Simulation summary

ScPtAgIn, film with its surfaces parallel to the (110) planes, thickness ≈ 12 Å, Hg substituted for the outermost Ag by HSE06 (remark: doubtful) => density of states within about 0.2 eV of the Fermi energy 0.379 states/eV per atom
(010) monoclinic Hf₂Se₃ surface (space group P2₁/m, #11), film thickness 11.0 Å by PBEsol (remark: doubtful) => density of states within about 0.2 eV of the Fermi energy 0.431 states/eV per atom
(110) tetragonal Hf₄FeGa surface (space group P4/mcc, #124), film thickness 9.0 Å by HSE06 => density of states within about 0.2 eV of the Fermi energy 0.518 states/eV per atom
Nb3Te2 (space group I4/mmm), sheet, 2 layers by LDA (VWN) => density of states within about 0.2 eV of the Fermi energy 0.498 states/eV per atom
(010) monoclinic SrPt₂SnAs surface (space group P2₁/m, #11), film thickness 8.9 Å by r2SCAN => density of states within about 0.2 eV of the Fermi energy 0.477 states/eV per atom
(100) tetragonal CoPt₂Ni surface (space group I4/mmm, #139), film thickness 5.7 Å by PBEsol => density of states within about 0.2 eV of the Fermi energy 1.526 states/eV per atom, spin polarisation in the vicinity of the Fermi level -50.50 %, largest local spin magnetic moment μ_spin 2.078 μB
Fe₃Sn, film with its surfaces parallel to the (101̄0) planes, thickness ≈ 9 Å, Ga substituted for the outermost Sn by HSE03 => density of states within about 0.2 eV of the Fermi energy 0.312 states/eV per atom, spin polarisation in the vicinity of the Fermi level -22.40 %, largest local spin magnetic moment μ_spin 3.081 μB
orthorhombic DyNiIn₂ (space group Cmcm, #63) by PBEsol+U => density of states within about 0.2 eV of the Fermi energy 0.479 states/eV per atom, spin polarisation in the vicinity of the Fermi level -9.96 %, largest local spin magnetic moment μ_spin 5.023 μB
(101̄0) trigonal CoAl₃ surface (space group P3̄m1, #164), film thickness 14.6 Å by HSE06 => density of states within about 0.2 eV of the Fermi energy 0.283 states/eV per atom, spin polarisation in the vicinity of the Fermi level -9.13 %, largest local spin magnetic moment μ_spin 1.467 μB
Sr8Ca (space group I4/mmm), (001) surface, 5.9 Å film by PBEsol (remark: doubtful) => density of states within about 0.2 eV of the Fermi energy 1.262 states/eV per atom
Co5NiCu (space group R3m), (11-20) surface, 6.1 Å film by r²SCAN+rVV10 => density of states within about 0.2 eV of the Fermi energy 0.797 states/eV per atom, spin polarisation in the vicinity of the Fermi level -63.18 %, largest local spin magnetic moment μ_spin 2.129 μB
tetragonal Ba₈La (space group I4/mmm, #139) by WC => density of states within about 0.2 eV of the Fermi energy 1.350 states/eV per atom